r2SCAN run on AuCu2InSn4 in P-3m1, Ni_Cu, 1 in every 8 substituted finished: average DOS within approximately ±0.4 eV of the Fermi level = 0.408 states/eV per atom
HSE06 run on ZnGa3Al12 in P4/mmm, neutral Ga vacancy (site 2 of 2), 32-atom cell finished: average DOS within approximately ±0.4 eV of the Fermi level = 0.357 states/eV per atom
r2SCAN run on Rb3AuSn4 in Pmmn, (100) facet, 17.7 Å thick film finished: electron affinity χ = 2.83 eV
HISS run on Ca2La2Pd2CuAg in Cm finished: mean atomic volume = 26.2 Å³/atom
LDA run on TiSnPtSe6 in P312, sheet, 2 layers finished: ionization energy = 5.87 eV
r2SCAN run on gahnite (ZnAl2O4), Zr_Zn, 1 in every 8 substituted finished: a-axis length = 8.138 Å, mean dopant–neighbour distance over the 4 closest atoms = 2.099 Å, per-atom volume change ΔV/V_0 = 2.201 %
PBEsol run on In4NP3 in Amm2, Ru substituting for In (next to 4 P), 1 in 16 finished: substitution energy = 0.23 eV
PBEsol run on TiPt4Ni3Si8 in Pm, neutral Ti_Ni (site 2 of 3), 32-atom supercell finished: average DOS within approximately ±0.4 eV of the Fermi level = 0.432 states/eV per atom